Simulation summary

Ca3CoScO6 in R-3c, No. 167, p-type carriers
functional: r2SCAN+U + spin-orbit coupling
S at carrier concentration 1e+18 cm⁻³ and T = 900 K: 823 uV/K
S at carrier concentration 1e+19 cm⁻³ and T = 900 K: 625 uV/K
S at carrier concentration 1e+20 cm⁻³ and T = 900 K: 428 uV/K
S at carrier concentration 1e+21 cm⁻³ and T = 900 K: 238 uV/K

Ca2ZnAs2 in Cmc2_1, No. 36
functional: r2SCAN
second-order elastic constant C11: 127 GPa
second-order elastic constant C12: 35.3 GPa
second-order elastic constant C13: 30.4 GPa
second-order elastic constant C22: 91.4 GPa
second-order elastic constant C23: 35.0 GPa
second-order elastic constant C33: 65.5 GPa

ZnTi(BO3)2 in P2_1/c, No. 14, temperature: 600 K
functional: r2SCAN
median free path of the heat carriers: 2.8 nm
median velocity of the phonons responsible for heat conduction: 3.3 km s⁻¹
κ-weighted median phonon relaxation time: 0.92 ps

Ba4Mn3HfO12 in R-3m, No. 166
functional: r2SCAN+U and HSE06
high-frequency dielectric constant: 4.84
ionic dielectric constant: 16.7
refr. index: 2.20
n_max − n_min: 0.210
electronic zero-frequency reflectivity R(0): 0.141
electronic polarisability: 35.8 Å³ per formula unit

BaIn(BF4)F2 in P1, No. 1
functional: r2SCAN
longitudinal piezoelectric e constant maximised over direction: 0.50 C m⁻²
magnitude of the hydrostatic piezoelectric coefficient d_h: 5.3 pC/N
longitudinal g_max: 300 mV m/N
(k_t²)_max: 6.3 %
maximum effective transverse piezoelectric stress constant of a clamped thin film: 0.64 C m⁻²
highest piezoelectric harvester figure of merit: 4.9 GPa

Y4Ti3O12 in P-1, No. 2, conduction electrons
functional: r2SCAN + spin-orbit coupling
remark: The electrons are so heavy that they may hop rather than move in bands, which the calculation assumes
maximum S²σ/τ at 300 K: 3.6 ×10¹⁰ W/(m K² s)
maximum S²σ/τ at 600 K: 3.4 ×10¹⁰ W/(m K² s)
maximum S²σ/τ at 900 K: 3.2 ×10¹⁰ W/(m K² s)

ordered In0.5Al0.5Se in C2/c, No. 15, p-type carriers
functional: r2SCAN + spin-orbit coupling
remark: The undoped crystal's own electrons and holes change the coefficient by 10 μV/K or more up to 10¹⁸ per cm³ at 600 K and up to 10¹⁹ at 900 K, and the second set's often at heavier doping and lower temperature too. Those values, of which some even have their sign reversed, hang on the gap, and on giving electrons and holes the same relaxation time. r2SCAN usually makes a gap too narrow. HSE06 gives these bands a gap of 0.56 eV
S at carrier concentration 1e+18 cm⁻³ and T = 300 K: 452 uV/K
S at carrier concentration 1e+19 cm⁻³ and T = 300 K: 259 uV/K
S at carrier concentration 1e+20 cm⁻³ and T = 300 K: 98 uV/K
S at carrier concentration 1e+21 cm⁻³ and T = 300 K: 31 uV/K

SrPdGeN in P4/nmm
functional: r2SCAN
a-axis resistivity at 300 K: 28 μΩ cm
resistivity ρ_c at T = 300 K: 63 μΩ cm

CsCeCuS3 in Cmcm, No. 63
functional: r2SCAN+rVV10
mean Cs on-site force constant: 33 N/m
mean Ce on-site force constant: 185 N/m
mean Cu on-site force constant: 72 N/m
mean S on-site force constant: 104 N/m

Ag2SeF6 in C2/m, No. 12, conduction electrons
functional: HSE06 + spin-orbit coupling
maximum S²σ/τ at 300 K: 15 ×10¹⁰ W/(m K² s)
maximum S²σ/τ at 600 K: 36 ×10¹⁰ W/(m K² s)
maximum S²σ/τ at 900 K: 48 ×10¹⁰ W/(m K² s)

NiU2O6 in P321, No. 150, temperature: 600 K
functional: r2SCAN+U
upper cut-off frequency enclosing 50% of the integrated spectral thermal conductivity κ(ω) for 100 nm grains: 57 1/cm
upper cut-off frequency enclosing 90% of the integrated spectral thermal conductivity κ(ω) for 100 nm grains: 135 1/cm

sodalite-type tetracalcium trialuminate, temperature: 600 K
functional: r2SCAN
cubic anharmonicity of the forces at classical thermal amplitudes as a percentage of the harmonic term: 20
percent of heat-carrying phonon scattering due to four-phonon processes: 14
off-diagonal contribution to lattice thermal conductivity in percent: 21